First-principles data

We ran SCAN on VTiSi2 [Pmmm] (remark: doubtful: it includes the strain energy of another functional's geometry) and found that its formation energy per atom is -0.41 eV per atom.
We ran PBE on a 2D slab of GaSe and found that its average electron effective mass is 0.15 m0.
We ran r2SCAN+D3(BJ)-ATM on K5CuSb2 [R-3m] (+2.4% isotropic strain within the (0001) plane) and found that its average electron effective mass is 0.22 m0.
We ran PBEsol on Fe2PtNi [Cmmm] and found that its D(E) averaged from about 0.2 eV below to about 0.2 eV above EF is 0.642 states/eV per atom, its mean Fermi speed is 4.294 10⁵ m/s, its spin polarization near the Fermi level is -49.63 % and its maximum site-projected spin moment is 2.817 μ_B.
We ran PBE on Sr2Bi2O4BrCl [Amm2] (-2.25% biaxial strain in the (001) plane, other dimensions held) and found that its computed Eg is 3.35 eV.
When Y2InN3 [Immm] is calculated with PBEsol, the computed Eg is 1.20 eV.
We ran PBEsol on Ni2Zn2SbAs [P4mm] and found that its volume is 14.6 Å3/atom.
We ran LDA on TiNi [R-3m] (at 9 GPa) and found that its D(E) averaged from about 0.2 eV below to about 0.2 eV above EF is 1.133 states/eV per atom, its mean Fermi speed is 3.349 10⁵ m/s and its relative enthalpy ΔH (vs. CsCl-type) is 268.5 meV per atom.